Calculated properties

crystal; space group; system; theory; remark; result
tetragonal CoPt₃Al₁₂; P4/mmm; biaxially strained by -2.25% in the (001) plane; r2SCAN; -; "N(E) within ~0.4 eV of E_F 0.378 states/eV per atom; direction-averaged in-plane stress σ_ip (positive for tension) -7.049 GPa"
Cu2ZnTiS4; Pmn21; -; r2SCAN; -; effective mass of electrons 1.67 m0
rhombohedral CdSn₃S₃Se; R3m; -; SevenNet-0 (machine-learned potential); -; average volume per atom 25 Å^3/atom
monoclinic Sc₃GaAl₂N₆; Cm; uniaxial strain ε = -1.6% along [001]; r2SCAN; -; average volume per atom 12 Å^3/atom
orthorhombic Ag₂CdSnS₄; Ama2; -; evGW0@r2SCAN; -; calculated band-gap energy 0.9 eV
orthorhombic Co₅Al₇; Amm2; -; HSE06; doubtful: the cells may be in different spin or electronic states, so their differences needn't come from the stated change; "N(E) within ~0.4 eV of E_F 0.286 states/eV per atom; spin polarization ratio near the Fermi energy -24.76 %; largest single-site spin moment (m_max) 1.626 μB"
monoclinic K₂HfCu₂S₄; C2/m; -; HSE06; -; calculated minimum direct band gap 1.087 eV
tetragonal SmAsSe; P4/nmm; biaxially strained by -1.2% in the (001) plane; PBEsol; -; "N(E) within ~0.2 eV of E_F 2.773 states/eV per atom; spin polarization ratio near the Fermi energy 88.88 %; largest single-site spin moment (m_max) 5.190 μB; strain energy 3.337 meV per atom; direction-averaged in-plane stress σ_ip (positive for tension) -1.901 GPa"
monoclinic Ga₂Ge₂Te₇; C2/m; -; HSE06; -; calculated band-gap energy 0.0 eV
C10H6Se2; P-1; at 1 GPa; rVV10; -; effective mass of electrons 1.20 m0
hexagonal BaMoSe₃; P6₃/mmc; -; r2SCAN; -; "density ρ 5.940 g/cc; mean nearest-neighbour distance 2.767 angstrom; lattice constant a 7.087 angstrom; c lattice constant 6.044 angstrom; average distance from the Mo site to its 6 nearest neighbors 2.573 angstrom"
cubic CaPbSn₂O₆; Fm3̄m; -; r2SCAN; -; average volume per atom 13 Å^3/atom
orthorhombic Mg₂Pb₃S₃Se₂; Imm2; biaxially strained by +2% in the (001) plane; PBEsol; -; effective mass of electrons 0.23 m0
monoclinic K₂CN₂; C2/m; -; PBEsol; -; compression modulus 34 GPa
monoclinic C₆H₆N₂O₄Se; Cc; -; r2SCANh; -; calculated minimum direct band gap 3.735 eV
IrNi5; P-62m; at 16 GPa; SevenNet-l3i5 (machine-learned potential); -; average volume per atom 11 Å^3/atom
dhcp Al; P63/mmc; -; PBEsol; -; "N(E) within ~0.2 eV of E_F 0.401 states/eV per atom; average electron speed at the Fermi level 12.99 10⁵ m/s"
PtCo2Ni9; P4/mmm; at 4 GPa; MS-B86bl; -; calculated band-gap energy 0.0 eV
monoclinic Mn₁₃Co₂; C2/m; -; PET-OMat-S (machine-learned potential); -; "G_H 85.92 GPa; VRH Young's modulus 201.0 GPa; ν_H 0.170; aggregate compressional wave velocity V_P 5.108 km/s; shear sound speed (polycrystalline) 3.221 km/s; Debye temperature derived from elastic moduli 472.8 K"
Heusler TiCo₂Sn; -; biaxially strained by +3% in the (110) plane; LDA; doubtful; "strain energy 20.54 meV per atom; direction-averaged in-plane stress σ_ip (positive for tension) 7.520 GPa"
monoclinic Pt₃S₃TeSe₂; Cm; biaxially strained by +1.6% in the (001) plane; r2SCAN; -; N(E) within ~0.2 eV of E_F 0.113 states/eV per atom
orthorhombic LaY₂ScP₄; Imma; Imma atomic arrangement with 46% mixed pairs; r2SCAN; -; "density ρ 4.343 g/cc; mean nearest-neighbour distance 2.824 angstrom; lattice constant a 8.066 angstrom; cell length b 8.078 angstrom; c lattice constant 11.40 angstrom"
trigonal GeSb₄S₇; P3̄m1; -; GLLB-SC; -; effective mass of electrons 0.25 m0
MoAsF6; R-3; -; mBJ; -; "hole effective mass m_h* harmonically averaged over directions 3.056 m0; largest single-site spin moment (m_max) 2.674 μB"
tetragonal NaSnTe₂; I4/mcm; -; r2SCAN; -; "density ρ 5.163 g/cc; mean nearest-neighbour distance 3.084 angstrom; lattice constant a 8.291 angstrom; c lattice constant 7.428 angstrom; average distance from the Na site to its 10 nearest neighbors 3.569 angstrom"
MnFeCo2Ni; Fmm2; +2.4% biaxial strain in the (001) plane; PBEsol; -; "first-shell Co bond distance (max.) 2.450 angstrom; strain perpendicular to the (001) plane -1.870 %"
hexagonal Zr₃Ti₃Sn₂Pb; P6̄2m; -; HSE06; -; N(E) within ~0.2 eV of E_F 0.489 states/eV per atom
hexagonal La₃O; P6₃22; -; r2SCAN; without LO-TO splitting; highest-frequency Γ mode without LO–TO splitting 256 1/cm
orthorhombic Ga₂BN₃; Imm2; -; GAM; -; min. optical phonon freq. at Γ (imag. as negative) 168.5 1/cm
trigonal MgHg₂Se₃; P3̄m1; -; r2SCAN; -; "lattice constant a 4.013 angstrom; c lattice constant 9.830 angstrom; density ρ 8.023 g/cc; mean nearest-neighbour distance 2.810 angstrom"
Fe3Ir2PdNi6; Pmm2; -; HSE12s; doubtful: the cell isn't fully relaxed; "N(E) within ~0.4 eV of E_F 0.338 states/eV per atom; spin polarization ratio near the Fermi energy -31.76 %; largest single-site spin moment (m_max) 3.808 μB"
rhombohedral HgAg₄As₂; R3̄m; -; MS-PBEl; -; calculated band-gap energy 0.0 eV